r²SCAN+rVV10 gives an atomically thin sheet of GeSbTe<sub>3</sub> (R3m, no. 160) (2 layers thick) (remark: doubtful) a work function of 4.97 eV.
LDA predicts that a (110)-oriented surface of MoNi<sub>2</sub>Al (P4/mmm, no. 123) (slab thickness = 5.7 Å) has a work function of 4.78 eV.
optB88-vdW predicts that a neutral Au-on-Cs antisite in CsK3Au2Sb2 (Pm) (32-atom cell, from the pure elements) (remark: doubtful: it includes the strain energy of another functional's geometry) has a defect formation energy of 1.25 eV.
GAM gives Ga<sub>2</sub>Al<sub>2</sub>PSbAs<sub>2</sub> (Pm, no. 6) (remark: doubtful) a mean electron mass of 0.16 m_e.
HSE06 predicts that a thin film exposing the (010) face of niobium subcarbide (thickness: approx. 8 Å) (remark: doubtful: this k-mesh is coarse for a metal) has a work function of 3.20 eV.
r2SCAN gives a neutral arsenic monovacancy (VAs) (site 5 of 7) in In<sub>3</sub>GaAl<sub>3</sub>As<sub>7</sub> (Imm2, no. 44) (28-atom host supercell, chemical potentials taken from the elemental phases) (remark: doubtful: it includes the strain energy of another functional's geometry) a defect formation energy of 3.22 eV.
r2SCAN gives the (110) surface of Ta2WMo (P4/mmm) (6.8 Å film) a mean distance to the nearest neighbour of 2.762 Å, a distance between the film's outermost nuclei of 4.535 Å and a shortest distance between two atoms of 2.756 Å.
rMS-RPBEl predicts that MnPd<sub>6</sub>In (P4/mmm, no. 123) has a density of states within about 0.4 eV of the Fermi level of 0.793 states/eV per atom, a spin polarisation near the Fermi level of -1.67 % and a largest spin moment on one atom of 4.039 μB.